DFT results

1. GaZn2Zr2Ge (#187): PBEsol bulk elastic modulus 126 GPa
2. AlTaMoC (#186): PET-OMat-S (machine-learned potential) bulk elastic modulus 177 GPa
3. Bi3Sr2 (#71): PET-OMat-S (machine-learned potential) bulk elastic modulus 34 GPa
4. HfZrMn4 (F-43m): HSE06 (remark: doubtful) bulk elastic modulus 70 GPa